{"formula": "Re", "sg": "P63/mmc", "case": "aluminum on a rhenium site at an I2-type (0001) stacking fault", "xc": "PBEsol on r²SCAN geometries", "remark": "not checked against measurements; the reference site may not be converged", "ΔE_seg (site adjacent to the fault plane, nearest position, negative = segregation favored) [eV]": 0.053, "segregation energy at the lowest-energy site near the fault (negative = bound) [eV]": -0.052}
{"formula": "Al", "sg": "Fm-3m", "case": "W replacing Al at the peak of the γ-surface path for a 1/6[11-2] displacement on (111)", "xc": "RPBE on r²SCAN geometries", "remark": "not checked against measurements; the reference site may not be converged", "ΔE_seg (site adjacent to the fault plane, nearest position, negative = segregation favored) [eV]": 0.194, "segregation energy at the lowest-energy site near the fault (negative = bound) [eV]": -0.011}
{"formula": "Al3Sc", "sg": "Pm-3m", "case": "W replacing Sc at an intrinsic superlattice stacking fault with (111) fault plane, displacement vector 1/3[-1-12]", "xc": "PBEsol on r²SCAN geometries", "remark": "not checked against measurements; the reference site may not be converged", "ΔE_seg (site adjacent to the fault plane, nearest position, negative = segregation favored) [eV]": -0.161, "segregation energy at the lowest-energy site near the fault (negative = bound) [eV]": -0.179}
{"formula": "SiC", "sg": "F-43m", "case": "substitutional Al solute on the Si site at a coherent (111) twin boundary, rotation twin, q = -1", "xc": "HSE06 on r²SCAN geometries", "remark": "not checked against measurements", "dopant segregation energy at the site closest to the fault plane, taken from the side of the polar fault with the lower dopant energy, negative values meaning segregation is favored [eV]": -0.014}
{"formula": "one platinum atom substituting for nickel in the uppermost plane of the nickel-terminated (100) face of delta-Ni2Si", "case": "c > a > b cell setting", "xc": "rev-vdW-DF2", "remark": "this method missed its lab check on pure metals; run without spin, though it may be magnetic", "energy of segregation from the corresponding site 4.4 Å deep to this site (negative if favorable) [eV]": -0.30}
{"formula": "Ru", "sg": "P63/mmc", "case": "osmium on a ruthenium site at an I1-type (0001) stacking fault", "xc": "PBEsol on r²SCAN geometries", "remark": "not checked against measurements", "ΔE_seg (site adjacent to the fault plane, nearest position, negative = segregation favored) [eV]": 0.009, "segregation energy at the lowest-energy site near the fault (negative = bound) [eV]": -0.006}
{"formula": "Cl-substituted hexagonal MoSi2(10-11) (one Mo site, 1.2 Å below the Si-terminated surface)", "case": "Cl does not stay on-site when relaxed", "xc": "r²SCAN+rVV10 on rescaled rev-vdW-DF2 geometries", "remark": "the same calculation in rev-vdW-DF2 missed its lab check on pure metals; metastable, as the impurity lies lower away from the site; reference state: a host atom moved far off its site", "energy of segregation from the corresponding site 4.6 Å deep to this site (negative if favorable) [eV]": -4.24}
{"formula": "AlN", "sg": "P63mc", "case": "sulfur on a nitrogen site at an I2-type (0001) stacking fault, charge state +1", "xc": "PBEsol on r²SCAN geometries", "remark": "not checked against measurements", "dopant segregation energy at the site closest to the fault plane, taken from the side of the polar fault with the lower dopant energy, negative values meaning segregation is favored [eV]": 0.017, "minimum segregation energy over sites near the planar fault, for the side of the polar fault on which the defect has the lower energy, negative if bound to the fault [eV]": -0.012}
{"formula": "Mo", "sg": "Im-3m", "case": "Nb replacing Mo at the peak of the γ-surface path for a 1/2[1-11] displacement on (110)", "xc": "DFT-r2SCAN", "remark": "not checked against measurements", "ΔE_seg (site adjacent to the fault plane, nearest position, negative = segregation favored) [eV]": -0.032, "Δγ per 1% of sites (dilute random solution estimate) [mJ/m²]": 2.6}
{"formula": "one aluminum atom incorporated on the silicon sublattice of ScSi at 2.1 Å below the scandium-terminated (010) face", "case": "axes c < a < b", "xc": "RPBE on rescaled rev-vdW-DF2 geometries", "remark": "the same calculation in rev-vdW-DF2 missed its lab check on pure metals; run without spin, though it may be magnetic; reference state: run without spin, though it may be magnetic", "energy of segregation from the corresponding site 5.4 Å deep to this site (negative if favorable) [eV]": -0.10}
{"formula": "Rh", "sg": "Fm-3m", "case": "Si on Rh's site at the top of the slip by 1/6[11-2] on (111)", "xc": "RPBE on r²SCAN geometries", "remark": "not checked against measurements", "ΔE_seg (site adjacent to the fault plane, nearest position, negative = segregation favored) [eV]": -0.135}
{"formula": "Cu", "sg": "Fm-3m", "case": "substitutional Li on the Cu site at the (111) extrinsic stacking fault", "xc": "PBEsol on r²SCAN geometries", "remark": "not checked against measurements", "ΔE_seg (site adjacent to the fault plane, nearest position, negative = segregation favored) [eV]": -0.003, "segregation energy at the lowest-energy site near the fault (negative = bound) [eV]": -0.013}
{"formula": "Ti5Si3(0001) slab with one F atom substituted at the Si site 2.6 Å below its Si/Ti-terminated surface", "case": "F does not stay on-site when relaxed", "xc": "r²SCAN+rVV10 on rescaled rev-vdW-DF2 geometries", "remark": "the same calculation in rev-vdW-DF2 missed its lab check on pure metals; the slab may have a lower magnetic state; reference state: run without spin, though it may be magnetic", "energy of segregation from the corresponding site 5.1 Å deep to this site (negative if favorable) [eV]": -0.22}
{"formula": "single Sb-for-Ti substitution in the uppermost atomic plane of Ti(0001)", "xc": "rev-vdW-DF2", "remark": "this method missed its lab check on pure metals; magnetic, but relaxed without spin; reference state: magnetic, but relaxed without spin", "energy of segregation from the corresponding site 4.5 Å deep to this site (negative if favorable) [eV]": -1.51}
{"formula": "substitutional In on one Si site 1.5 Å below the Si-terminated IrSi(011) surface", "case": "c > a > b cell setting", "xc": "RPBE on rescaled rev-vdW-DF2 geometries", "remark": "the same calculation in rev-vdW-DF2 missed its lab check on pure metals; metastable, as the impurity lies lower away from the site; reference state: a whole plane shifted sideways, so it may depend on the slab's size", "energy of segregation from the corresponding site 4.5 Å deep to this site (negative if favorable) [eV]": 0.17}
{"formula": "Pt", "sg": "Fm-3m", "case": "Ir on Pt's site at the intrinsic stacking fault on (111)", "xc": "PBEsol on r²SCAN geometries", "remark": "not checked against measurements", "ΔE_seg (site adjacent to the fault plane, nearest position, negative = segregation favored) [eV]": 0.025, "segregation energy at the lowest-energy site near the fault (negative = bound) [eV]": -0.019}